With r2SCAN, we obtain for B on Al's site next to interstitial H in wurtzite AlN (space group P63mc) (in its lowest form at each charge) (remark: not checked against measurements) a minimum principal component of the elastic dipole tensor, charge state -1, Fermi level at the valence band maximum (positive for expansion) of -10.4 eV, an intermediate principal component of the defect elastic dipole in charge state -1, Fermi energy at the valence-band maximum, positive for a defect that expands the host of -3.1 eV and a P$_{1}$ in the -1 charge state for E$_{F}$ = E$_{v}$ (elastic dipole principal values ordered P$_{1}$ ≥ P$_{2}$ ≥ P$_{3}$, positive for dilatation of the crystal) of 8.0 eV.
Calculations on Ti replacing Sn paired with a Sn monovacancy in rutile tin dioxide (space group P4$_{2}$/mnm) (in the lowest form on its migration path) with r2SCAN (remark: not checked against measurements) yield a minimum principal component of the elastic dipole tensor, charge state -4, Fermi level at the valence band maximum (positive for expansion) of 6.3 eV, an intermediate principal component of the defect elastic dipole in charge state -4, Fermi energy at the valence-band maximum, positive for a defect that expands the host of 9.1 eV and a P$_{1}$ in the -4 charge state for E$_{F}$ = E$_{v}$ (elastic dipole principal values ordered P$_{1}$ ≥ P$_{2}$ ≥ P$_{3}$, positive for dilatation of the crystal) of 9.9 eV.